DFT results

Calculations on ScIn₂GaO₆ (space group R3) (-1.5% (10-10) biaxial strain) with RPBE yield a computed smallest direct gap of 2.792 eV. With DFT (PBE), we obtain for cadmium metastannate (space group R32) a lattice constant a of 5.629 Å, a lattice constant c of 14.57 Å, a density of 6.954 g/cm³ and a mean distance to the nearest neighbour of 2.129 Å. When CdSnO3 (perovskite type, Pnma) is measured, the density is 7.615 g/cm³ (X-ray cell volume). With DFT (PBE), we obtain for Y₃Sc₂AlN₆ (space group P3m1) an energy of formation of -1.58 eV per atom. Calculations on AgCrTe₂ (space group R3m) (+3% (0001) biaxial strain) with r2SCAN+rVV10 yield a largest spin moment on one atom of 3.268 μB, an energy relative to the unstrained cell of 10.27 meV/atom and a mean in-plane stress, positive in tension of 2.018 GPa.